First-principles data

[r2SCAN+D3(BJ)] ZrN2O6F2 [P-3m1, #164]: volume = 12 Å³ per atom
[BEEF-vdW] KNa5As2 [Immm, #71]: volume = 32 Å³ per atom
[r2SCAN+rVV10] KAsN2 [Fd-3m]: calculated band gap = 1.0 eV
[AM05] GaInPAs [Pmm2], at 2 GPa: calculated smallest direct gap = 0.432 eV
[rVV10] HfWS2Se2 [P-3m1, #164]: bulk modulus = 42 GPa
[PBEsol] Mg3Hg2S5 [I-4m2, #119]: mean electron mass = 0.18 electron masses
[rVV10] tantalum ditelluride (TaTe2) [R-3m, #166]: bulk modulus = 35 GPa
[SCAN] ZrMoSn2S8 [C2/m]: density of states within about 0.4 eV of the Fermi level = 0.429 states/eV per atom